a free-standing (110) slab of tetragonal (P42/nmc) HfO$_{2}$ with 6 cation layers (indexed on a 3.6 × 3.6 × 5.2 Å cell, bare, held to its symmetry) was studied in r²SCAN+rVV10 (remark: not checked against measurements; keeps its phase only while its symmetry is held), where its cation layer 1–2 spacing (surface layer = 1, avg. of both sides) equals 2.581 Å, its cation layer 2–3 spacing (surface layer = 1, avg. of both sides) equals 2.550 Å and its cation layer 3–4 spacing (surface layer = 1, avg. of both sides) equals 2.537 Å.
Within r²SCAN+rVV10, a free-standing (100) film of 6 cation layers cut from non-polar orthorhombic (Pbcn) ZrO2 (indexed on a 5.0 × 5.6 × 5.2 Å cell, bare) (remark: not checked against measurements; the Pbcn crystal isn't quite a minimum; it may have no barrier to the lower form; only metastable) is found to have an interplanar spacing of cation planes 1 and 2, indexed from the surface with the higher vacuum energy level of 2.688 Å, an interplanar spacing of cation planes 2 and 3, indexed from the surface with the higher vacuum energy level of 2.593 Å, an interplanar spacing of cation planes 3 and 4, indexed from the surface with the higher vacuum energy level of 2.343 Å, an interplanar spacing of cation planes 4 and 5, indexed from the surface with the higher vacuum energy level of 2.621 Å and an interplanar spacing of cation planes 5 and 6, indexed from the surface with the higher vacuum energy level of 2.206 Å.
Within r²SCAN+rVV10, a freestanding (100)-oriented brookite (Pbca) TiO$_{2}$ film 6 cation layers thick (indexed on a 9.2 × 5.4 × 5.1 Å cell, with 3 H2O taken up on each face per 28 Å² cell) (remark: not checked against measurements) is found to have a cation layer 1–2 spacing (surface layer = 1, avg. of both sides) of 2.326 Å, a cation layer 2–3 spacing (surface layer = 1, avg. of both sides) of 2.215 Å and a cation layer 3–4 spacing (surface layer = 1, avg. of both sides) of 2.352 Å.
Within r²SCAN+rVV10, a free-standing (011) film of 8 cation layers cut from polar orthorhombic (Pca21) Hf0.5Zr0.5O2 (polar axis c, Hf and Zr in alternate planes, with 1 × (O replaced by 2 F) on each face per 37 Å² cell, faces named by its polarization as cut) (remark: not checked against measurements; the film left that phase as it relaxed, and what it became depends on the search) is found to have a d_1,2 (cation layers numbered from the P+ surface) of 1.473 Å, a d_2,3 (cation layers numbered from the P+ surface) of 1.983 Å, a d_3,4 (cation layers numbered from the P+ surface) of 1.691 Å, a d_4,5 (cation layers numbered from the P+ surface) of 1.941 Å, a d_5,6 (cation layers numbered from the P+ surface) of 1.753 Å and a d_6,7 (cation layers numbered from the P+ surface) of 1.952 Å.